Calculations on a t-ZrO₂ (001) slab in vacuum (P42/nmc, 6 cation layers) (indices referred to a 3.6 × 3.6 × 5.2 Å cell, in-plane lattice parameters optimized, as-cut areas used, clean surfaces) with PBEsol on r2SCAN+rVV10 geometries (remark: not checked against measurements; the film left that phase as it relaxed, and what it became depends on the search) yield an excess energy per surface area (mean of both faces, relative to the crystal) of 0.790 J/m² and an energy relative to the bulk monoclinic (P21/c) phase of 291.0 meV per cation.